According to r2SCAN, a free-standing (11-20) slab, 0.65 nm thick, of MoP (P-6m2, no. 187) (4 atomic layers, with 5.6 O atoms/nm² adsorbed in an ordered layer on the top face, 300 K, current along [1-100]) (remark: not checked against measurements; a lower magnetic state may have been missed; magnetic here, unlike the bulk, perhaps spuriously; functionals differ widely on its moments; very sensitive to the Fermi level; another spin state competes) has a Sharvin conductance per unit width of 1.31 G₀/nm, a Sharvin conductance per unit area of 0.157 ×10¹⁵ S/m², a specific ballistic conductance (G/A) divided by its bulk value of 0.264, a fraction of bulk conductivity at the same constant scattering time of 0.0832, a relative contribution of the majority spin channel to the total ballistic conductance of 52 % and a ballistic conductance relative to the clean film along the same crystal direction of 0.506. At the harmonic transition-state theory on r2SCAN+rVV10//rev-vdW-DF2 level, the surface step Al(CH3)2ClI* + ZrI3* → Zr(CH3)I3* + Al(CH3)ClI* at the Al-terminated (110) facet of D0_23-type ZrAl3 (remark: the same calculation in rev-vdW-DF2 missed its lab check on barriers; the barrier may be too low, as DFT didn't follow the whole path) shows a log₁₀(k1/s⁻¹), forward step, per site with θ = 1 for each adsorbed reactant, T = 200 °C of 1.7, a log₁₀(k1/s⁻¹), forward step, per site with θ = 1 for each adsorbed reactant, T = 300 °C of 3.5, a log₁₀(k1/s⁻¹), forward step, per site with θ = 1 for each adsorbed reactant, T = 400 °C of 4.7 and a common logarithm of the rate constant of the back reaction in s⁻¹ per site, at 300 °C and unit coverages of -2.6. At the PBEsol on rescaled r2SCAN geometries level, one fluorine atom introduced into the amorphous W64B20N16 structure (in one cell, at the highest saddle of the easiest endless path, with nearby atoms W 2.02, W 2.07, W 2.31, W 2.41 Å away, without zero-point energy) (remark: not checked against measurements; a cell of the glass isn't fully settled; the settled glass's own saddles weren't calculated, which makes the barrier unsure; an unconverged hop may be higher; for H in metallic glasses such barriers are mostly above the measured ones; a learned potential made the glass) shows an Ea for permeation from F2(g) per atom of 0.88 eV. According to harmonic transition-state theory on r2SCAN+rVV10//rev-vdW-DF2, HCOOH* → HCO* + OH* on PF3-precovered Ir(111) (2.9 PF3/nm²) (1.03 nm² cell) (remark: the same calculation in rev-vdW-DF2 missed its lab check on clean surfaces' barriers; any barrier to entering the layer is left out) has a log10 of the reactive sticking probability at 300 °C, assuming no blocking by the layer of -0.2. According to RPBE, diffusion of the interstitial H along the Σ5 (210)[001] symmetric tilt grain boundary in fluorite NiSi2 (remark: not checked against measurements) has an energy of the defect at the boundary minus that of the same defect in bulk NiSi2 of -1.22 eV. At the ωB97X-D3(BJ) level, the gas-phase abstraction Ti(CH3)2Cp2 + Cl → Ti(CH2)(CH3)Cp2 + HCl shows a change in entropy from reactants to products at 298 K and 1 bar of 29.7 J/(mol K) and a ΔZPE of reaction of -16.1 kJ/mol. According to LAK on r2SCAN geometries, an O atom (bonded to 4 In; 2.91 Å from the defect) at an O vacancy (charge +2; the missing O was bonded to 3 In; nearest metals In at 2.0 Å, In at 2.3 Å, Zn at 3.3 Å, In at 3.3 Å and In at 3.6 Å) in amorphous In-Zn mixed oxide with a molar In-to-Zn ratio of 2:1 (remark: such values missed their lab check; a learned potential made the glass; the structure isn't a minimum in HSE06; includes a lasting rearrangement of the glass) has a ¹⁷O NMR quadrupolar coupling parameter C_Q of 1.99 MHz. According to r2SCAN, a substitutional Ru impurity at the Cd site (Ru_{Cd}) in cubic CdTe (net spin 1 μB at charge +1 and 2 μB at charge 0, in a metastable form at charge 0) (remark: this method missed its lab check) has an ε(+/0) − Ev of 0.51 eV and an Ec − ε(+/0) of 0.66 eV. At the CCSD(T) with measured sublimation enthalpies level, the reaction MoCp2Cl2(g) + 10/3 O3(g) → Mo(s) + Cl2(g) + 10 CO(g) + 5 H2(g) shows an enthalpy of reaction at 298 K of -16.89 eV. At the DD-PBE0 on HSE06 geometries level, an Al-vacancy complex (V_{C}–Al_{C}) in diamond (C) (charge -1, spin 1, about D3d symmetry, nucleus: C with 3 C at 1.51 to 1.52 Å and 1 Al at 2.02 Å, with the most spin, mean of 6 alike) shows a ¹³C isotropic hyperfine parameter a_iso of 44.1 MHz, a dipolar part of the ¹³C hyperfine interaction, (A∥ − A_iso)/2 of 13.4 MHz and a net spin within the atom's Voronoi cell of 0.232 electrons. At the LC-ωPBE-D3(BJ)/SMD//B3LYP-D4 level, HF-mediated Ge–O bond cleavage of GeH3-OH in water (3 further explicit waters, etchant at 1 mol/L, associative path) (remark: this method missed its lab check; no saddle was found, so a constrained structure stands in for it) shows a ΔG(TS3, Ge–O cleavage) vs. separated reactants at 25 °C of 16.5 kJ/mol. According to rev-vdW-DF2, the band of the Hf-N stretch of N bonded to two C and Hf (mixed with the rock of CH3 bonded to C; the higher in wavenumber of 2 such; one mode per cell) at the reacting site before the step O-H* + (O)2Hf(NEtMe)2* → (O)3Hf(NEtMe)* + HNEtMe (earlier: Hf(NEtMe)4 binds at O-H and loses NEtMe as HNEtMe, then the grafted group loses NEtMe as HNEtMe to another O-H) on amorphous SiO2 with 4.1 OH per nm² (1.5 nm² cell) (remark: such values missed their lab check in r2SCAN+rVV10; one small patch, and a learned potential made the glass) has a band position (harmonic approximation) of 565 cm-1. According to r2SCAN on r2SCAN+rVV10 geometries, a C atom (in C2H3O2; bonded to 3 H and C) of the adsorbed product of the step OH* + AcOH → OAc* + H2O on hydroxyl-terminated hexagonal La2O3(0001) with a surface OH density of 10.0 nm⁻² (coverage 0.83 per nm²) (remark: one of several forms of this termination; the surface is metastable, as it has a lower form; the product may have lower forms) has a Bader atomic charge q(C) in the electronic ground state of -0.04 e. According to r2SCAN on HSE06 geometries, a defect pair of a substitutional N impurity at the O site and a substitutional Li impurity at the Ga site (N_{O}–Li_{Ga}) in monoclinic Ga2O3 (charge +2, spin 1/2, on the Ga site with 4 O at a mean 1.84 Å and the O site with 3 Ga at a mean 1.87 Å, about C1 symmetry, nucleus: O with 1 N at 1.33 Å and 2 Ga at 2.17 to 2.22 Å, 1.33 Å from the atom with the most spin) (remark: in a test radical the isotropic part was over 25% off the all-electron value) has an isotropic hyperfine parameter a for ¹⁷O of -36.8 MHz and a ¹⁷O anisotropic hfi parameter (A∥ − a)/2 of -31.9 MHz. At the r2SCAN on HSE06 geometries level, a defect pair of a missing Ga atom and a substitutional Mn impurity at the Ga site (V_{Ga}–Mn_{Ga}) in alpha-GaN (charge 0, spin 5/2, about Cs symmetry, nucleus: Ga with 4 N at 1.95 Å, 3.19 Å from the atom with the most spin, mean of 2 alike) (remark: may be spin-contaminated; the isotropic part lacks core polarization; in a test radical the isotropic part was over 25% off the all-electron value) shows a gallium-69 contact hyperfine constant of 9.18 MHz and a ⁶⁹Ga anisotropic hyperfine parameter b (A∥ = a + 2b) of 0.60 MHz. According to HSE06, a defect pair of a Li interstitial and a substitutional C impurity at the O site (Li_{i}–C_{O}) in monoclinic HfO2 (P21/c, no. 14) (charge 0, spin 1/2, on the O site with 4 Hf at a mean 2.20 Å, about C1 symmetry, nucleus: O with 4 Hf at 2.15 to 2.22 Å, 2.71 Å from the atom with the most spin) has a ¹⁷O principal hyperfine coupling constant (smallest in magnitude) of -2.76 MHz, a ¹⁷O HFC principal value Aii (second largest in magnitude) of -2.93 MHz, a ¹⁷O HFC principal value Aii (greatest in magnitude) of -13.7 MHz and a core spin-polarisation contribution to A_iso(¹⁷O) of 2.57 MHz.